DFT results

ScAlCO in P63mc / DFT-r2SCAN / strain ε of the best symmetry-retaining coincidence lattice with GaN(0001) 1.9 % / minimum matching area on GaN(0001) within 2% lattice mismatch 9 Å² / misfit strain for the best simple symmetry-preserving match to GaN(0001) 1.89 % / lattice mismatch strain with the GaN(0001) substrate at the best simple match 1.9 %
GaNbF6 in R-3 / DFT-r2SCAN / strain ε of the best symmetry-retaining coincidence lattice with GaN(0001) 4.0 % / minimum matching area on GaN(0001) within 2% lattice mismatch 158 Å² / misfit strain for the best simple symmetry-preserving match to GaN(0001) 4.0 % / lattice mismatch strain with the GaN(0001) substrate at the best simple match 4.0 %